## indium phosphide (InP), Ta_In, overall spin moment 0 μB when the defect charge is +2, 1 μB when it is +1
HSE results
remark: such barriers missed their lab check, and real ones can be far lower
Marcus-theory energy barrier to electron capture, initial charge +2: 0.71 eV
height of the crossing point above the initial-state minimum in the configuration coordinate diagram, hole capture at q = +1: 0.27 eV
Marcus barrier height for hole trapping at the defect with charge +1: 0.26 eV

## Mg at the Mo(110)/TaN(0001) coincidence interface with Ta-terminated WC-type TaN, one solute atom per 1.05 nm², with TaN strained 1.4% and -0.7% to fit a 15:14 surface-cell match at 0.4° rotation
RPBE results
remark: the same calculation in r2SCAN missed its lab check; an idealized interface, with no sites tried inside the TaN
Rice-Wang change in work of separation per solute atom, solute on the Mo fracture surface (negative if embrittling): -1.17 eV

## fluorinated bixbyite In2O3(111), with 3.4 F per nm², ligand transfer F* + SiCl2(CH3)2 → Cl* + SiFCl(CH3)2, which hands Cl to a top In atom (originally bonded to 3 O and 3 F), 1.78 nm² cell
HSE06-D3(BJ)//r²SCAN+rVV10 results
remark: r2SCAN+rVV10 missed its lab check on barriers; a more strongly bound state lies off this path; the reagent may bind far more strongly at the surface's O
overall activation barrier including product desorption (maximum energy increase from any state to a subsequent one): 0.79 eV

## gas-phase dissociative electron attachment e⁻ + SeCl(OtBu) → SeCl + OtBu⁻
B2GP-PLYP-D3(BJ)//ωB97X-D3(BJ) results
remark: not checked against measurements
0 K thermochemical limit for the reaction: 0.62 eV